Computed values

r2SCAN run on Mg₂CaLi₄Ge₂N₆ (1-10) surface (space group P-1) finished: surface energy = 1.13 J/m²